formula; symmetry; theory; T_c (isotropic Migdal–Eliashberg) [K]; observed
tetragonal Mg3Pt2Hg; P4/mmm, No. 123; isotropic Eliashberg theory in PBEsol; 0.0; -
cubic RaBa; Pm-3m, No. 221; isotropic Eliashberg theory in PBEsol; 0.0; -
CeRuSn; C2/m; isotropic Eliashberg theory in PBEsol; 0.0; -
tetragonal Zr2Ga; I4/mcm, No. 140; isotropic Eliashberg theory in r2SCAN; 2.1; superconducting temperature = 0.38 K (C16)
CuTlIn; F-43m; isotropic Eliashberg theory in PBEsol; 0.2; -
MoCoP2; P63/mmc; isotropic Eliashberg theory in PBEsol; 1.4; -
tetragonal ZrTcSb; I4/mmm, No. 139; isotropic Eliashberg theory in r2SCAN; 3.6; -
tetragonal LiZr2MoIn2; P4/mmm, No. 123; isotropic Eliashberg theory in PBEsol; 5.7; -